formula & system & functional & remark & min. d(Hf–As), adsorbate Hf to surface As [Å] & min. d(N–In), adsorbate N to surface In [Å] & min. d(N–Ga), adsorbate N to surface Ga [Å] & largest adsorption-induced change in Hf-N bond length [Å] & largest adsorption-induced change in C-N bond length [Å] & largest adsorption-induced change in C-H bond length [Å] \\
\hline
Hf(NEtMe)4 adsorbed on bare In0.5Ga0.5As(110) & coverage 0.51 per nm², intact & r2SCAN+rVV10 & the alloy is an ordered stand-in & 2.88 & 2.32 & 2.09 & 0.235 & 0.051 & -0.013 \\